r²SCAN+rVV10 run on trigonal Mn2Be2Zn9As2Te10 (space group P3m1) finished: shear elastic modulus = 26 GPa, E = 67 GPa
DFT (r2SCAN) run on cubic MnN (space group F-43m) finished: shear elastic modulus = 38 GPa, E = 106 GPa